Simulation summary

r2SCAN gives monoclinic Ga(SO4)(OH) in C2/c a D_calc of 3.74 g/cm³.
r2SCAN gives tetragonal NdOBr in P4/nmm an elastic constant C11 of 134 GPa, an elastic constant C12 of 36.1 GPa, an elastic constant C13 of 20.8 GPa, an elastic constant C33 of 13.2 GPa, an elastic constant C44 of 21.5 GPa and an elastic constant C66 of 50.3 GPa.
r2SCAN predicts that monoclinic MgIn2Ga3 in C2/c has a 4p orbital population per Ga atom (occupied states) of 2.0 and an E_F-referenced center of mass of the occupied Ga 4p partial DOS of -3.58 eV.
HSE06 gives PdTe2Se in P-1 a calculated energy band gap of 0.00 eV.
r2SCAN predicts that tetragonal Pd9ZnAl2 in P4/mmm has an E_form of -0.51 eV per atom.
r2SCAN+U predicts that BaFe2F7 in P-1 has a magnetic moment of 0.10 μB per atom.
r2SCAN gives tetragonal Y3Ni2Au in P4/mmm a lightness in the CIE L*a*b* color space of 70, an a* value of 2, a CIELAB b* of 4 and a C* of 5.
r2SCAN gives tetragonal Ta4RhSi in P4/mcc a Ta-site V_zz of 10.9 ×10²¹ V/m², a η_Q(Ta) of 0.26, a magnitude of e²qQ/h at the Ta site of 833 MHz, a highest ν_NQR(Ta) of 177 MHz, a Rh-site V_zz of -4.85 ×10²¹ V/m² and a η_Q(Rh) of 0.00.
r2SCAN gives tetragonal ZrTi4Fe5 in P4/mmm an optical dielectric constant (real part, 633 nm) of 3.0 and an imaginary dielectric function ε_2(633 nm) of 19.
r2SCAN gives rhombohedral Mg3Cu2Zn7 in R-3m a B_0 of 86 GPa.
r2SCAN+rVV10 predicts that tetragonal Cs2OsO2Br4 in I4/mmm has a splitting of the top two valence bands of 0.86 eV.
r2SCAN predicts that ε-AuSn2 has a worst-axis resistivity scaling figure of merit ρ_0 × λ of 35.3 ×10⁻¹⁶ Ω m².